| Compound | Case | Theory | Remark | Result |
|---|---|---|---|---|
| elementary step AlH(N(CH3)3)* → Al(N(CH3)3)* + H* over Rh(111) | - | r²SCAN+rVV10//rev-vdW-DF2 | this method puts whole depositions too far uphill; the slab's lower magnetic state isn't used | reaction energy with each species adsorbed separately -0.06 eV |
| reaction Al(CH3CH(CH2)CH3)2(Cp)* → Al(CH3CH(CH2)CH3)(Cp)* + CH3CH(CH2)CH3* on Al-terminated γ-TiAl(110) | - | RPBE//rev-vdW-DF2 | this method puts whole depositions too far uphill | reaction energy with each species adsorbed separately -0.81 eV |
| (110) surface of molybdenum carrying 0.9 O per nm² on the terrace | etch step *Mo + *O → MoO(g) (the Mo is an adatom, and takes O from the terrace), surface unit cell of 1.12 nm² | rev-vdW-DF2//r²SCAN+rVV10 | not checked against measurements | energy change of the surface reaction up to the adsorbed products, without desorption 0.43 eV |
| CNC(CH2)NC* → CH2CNC* + CN* on CH-precovered Ru(0001) (7.9 CH/nm²) | 1.02 nm² surface supercell | rev-vdW-DF2 | not checked against measurements; the layer rearranges into a lower form than its reference; the layer has a lower arrangement that the search missed | reaction energy with each species adsorbed separately 0.19 eV |
| Ti(NH)I4* + H* → Ti(NH)I3* + HI* step on the (100) surface of TiN with mixed N/Ti termination | - | r²SCAN+rVV10//rev-vdW-DF2 | this method puts whole depositions too far uphill | reaction energy with each species adsorbed separately 0.37 eV |
| bare amorphous InGaZnO4 | reaction Ta(NMe2)5 → Ta(NMe2)4* + NMe2* (dissociative adsorption), 1.16 nm² cell | rev-vdW-DF2//r²SCAN+rVV10 | not checked against measurements; one patch of a glass that a learned potential made; other bonds change too | energy of reaction, from isolated reactants to product -3.15 eV |
| *SiFI → *SiF + *I on t-WSi2(112) (tetragonal phase, Si-terminated) | - | RPBE//rev-vdW-DF2 | not checked against measurements; the surface itself rearranges | reaction energy with each species adsorbed separately -0.28 eV |
| H-terminated AlN(0001) apart from the reaction site | reaction Al(CH3)3(g) + NH2* → NH(Al(CH3)2)* + CH4(g) (exchange with a surface group; the two bonds swap partners) at a surface Al atom, 3/4 ML H, with an H-terminated Al neighbour, 1.00 nm² supercell | RPBE//r²SCAN+rVV10 | not checked against measurements; the surface rearranged as it relaxed | E(separated products) − E(separated reactants) -1.13 eV |
| Cu2O(100) with 5.6 bridging OH per nm² (a model of copper's native oxide) | reaction O-[C3H9Si]* + MoCl5 → O-MoCl4* + [C3H9Si]Cl at a full inhibitor layer of (dimethylamino)trimethylsilane (bound by SiMe3(NMe2) + H* → SiC3H9* + C2H7N; 2.8 per nm²), 1.43 nm² cell | r²SCAN+rVV10 | not checked against measurements | E(separated products) − E(separated reactants) -1.61 eV |
| the reaction Si3H8* → SiH3SiH2* + SiH3* on Si-terminated TaSi2(10-12) | - | rev-vdW-DF2 | not checked against measurements | reaction energy with each species adsorbed separately -1.30 eV |
| Al(Me-amd)I2(ads) → AlI2(ads) + Me-amd(ads) on RhAl(110) (Al/Rh-terminated) | Me-amd: N,N'-dimethylacetamidinate | rev-vdW-DF2 | this method puts whole depositions too far uphill; a bond is so stretched that an adsorbate may be little more than its pieces; a pose with a barely broken bond is lower | reaction energy with each species adsorbed separately 1.16 eV |
| splitting of an adsorbed H2 molecule into 2 H adatoms on Si-precovered Ir(111), Si coverage 16.5 nm⁻² | 1.03 nm² surface supercell | rev-vdW-DF2 | not checked against measurements; the surface itself rearranges; the layer has a lower arrangement that the search missed; the layer is metastable | reaction energy with each species adsorbed separately -1.07 eV |